NbTa2TiC4 (space group P2/m, no. 10) by LDA → density of states within about 0.4 eV of the Fermi level 0.323 states/eV per atom
delafossite InCuO2, (11-20) surface plane, 6.6 Å film by PET-MAD-S 1.6 (machine-learned potential) → surface energy 1.1 J/m²
Ga2PtFe (space group P4/mmm, no. 123), (110) surface plane, 8.4 Å film by PW91 (remark: doubtful: it includes the strain energy of another functional's geometry) → surface energy 1.1 J/m²
TaHfS3Se (space group P3m1, no. 156), Nb substituting for Hf, 1 in 4 by optB88-vdW → density of states within about 0.4 eV of the Fermi level 0.402 states/eV per atom
PbAuY (space group F-43m, no. 216), (110) surface plane, 14.3 Å film by r2SCAN → work function 3.8 eV
Al2GaIn2As5 (space group Cm, no. 8) by PBE → hole mass (harmonic mean over directions) 0.079 m_e
TiHf2S6 (space group C2/m, no. 12), 2D form, 1 layer by WC (remark: doubtful: it includes the strain energy of another functional's geometry) → formation energy -1.5 eV per atom
InAgYNa (space group P4mm, no. 99), (110) surface plane, 5.1 Å film by r2SCAN (remark: doubtful) → density of states within about 0.2 eV of the Fermi level 0.370 states/eV per atom
VOCl (space group Pmmn, no. 59), neutral Ar interstitial, under +1.5% of biaxial strain in the (001) plane, 24-atom cell by r2SCAN+D3(BJ)-ATM → net spin moment of the cell 16 μB, largest spin moment on one atom 1.557 μB
MgAg2GeTe4 (space group Ama2, no. 40) by PET-MAD-S 1.6+D3(BJ) (machine-learned potential) → shear modulus (Hill average) 12.03 GPa, Young's modulus (Hill average) 33.07 GPa, highest zone-centre vibration of the computed cell 274.9 cm⁻¹
HoY3N4 (space group Pm-3m, no. 221) by PBE → computed band gap 0.0 eV
CdAg (space group P-6m2, no. 187), (11-20) surface plane, 7.5 Å film by PBE (remark: doubtful: it includes the strain energy of another functional's geometry) → surface energy 0.7 J/m²
PtS (space group P42/mmc, no. 131), (101) surface plane, 18.3 Å film by PET-MAD-S 1.6 (machine-learned potential) → surface energy 1.1 J/m²
Ni2YSi2 (space group I4/mmm, no. 139), (100) surface plane, 7.9 Å film by PBEsol → density of states within about 0.2 eV of the Fermi level 0.648 states/eV per atom
HfTaMoNb2C5 (space group Imm2) by PET-MAD-S 1.6 (machine-learned potential) → highest zone-centre vibration of the computed cell 632.4 cm⁻¹
CuPt-ordered AlGaAs2, (11-20) surface plane, 8.1 Å film by LDA (remark: doubtful: it includes the strain energy of another functional's geometry) → surface energy 0.8 J/m²